SrCuTeO$_6$ (P312); r2SCAN meta-GGA; ab-plane effective electron mass: 5.8 m_0; electron effective mass m$_e$* along the c direction: 20 m_0